compound  case  theory  remark  result
amorphous InGaZnO$_4$ (a-InGaZnO$_4$)  O atom (bonded to 3 Ga; 3.17 Å from the defect) at interstitial H (charge -1; as H on metal; nearest metals Zn at 1.7 Å, In at 1.9 Å, Zn at 2.7 Å, In at 2.9 Å and Ga at 3.3 Å)  LAK on r2SCAN geometries  such values missed their lab check; a learned potential made the glass; usually not the lowest form at this charge; includes a lasting rearrangement of the glass  C_Q(¹⁷O) 4.51 MHz
amorphous Ga2O3  O atom (neighbours Ga at 1.80 Å (which has 4 O), Ga at 1.82 Å (4 O), Ga at 2.34 Å (4 O); 3.01 Å from the defect) at an O vacancy (charge 0; the missing O was bonded to 3 Ga; nearest metals Ga at 1.1 Å, Ga at 1.7 Å, Ga at 2.6 Å, Ga at 3.1 Å and Ga at 3.5 Å)  LAK on r2SCAN geometries  such values missed their lab check; a learned potential made the glass  C_Q(¹⁷O) 5.19 MHz; η (EFG) 0.73
amorphous In-Ga-Zn oxide (In:Ga:Zn = 1:1:2)  O atom (bonded to 2 In and 2 Zn; 2.50 Å from the defect) at interstitial H (charge -1; as H on metal; nearest metals Zn at 1.7 Å, In at 2.1 Å, Zn at 2.3 Å, Ga at 2.6 Å and In at 3.2 Å)  LAK on r2SCAN geometries  such values missed their lab check; a learned potential made the glass; usually not the lowest form at this charge  C_Q(¹⁷O) -1.97 MHz
amorphous In-Ga-Zn-O (In:Ga:Zn = 2:1:1)  O atom (bonded to 2 In and 1 Zn; 3.74 Å from the defect) at interstitial H (charge +1; as a hydroxyl; nearest metals Zn at 2.3 Å, In at 2.6 Å, In at 2.7 Å, In at 2.9 Å and In at 2.9 Å)  HSE06 on r2SCAN geometries  such values missed their lab check; a learned potential made the glass  C_Q(¹⁷O) 4.61 MHz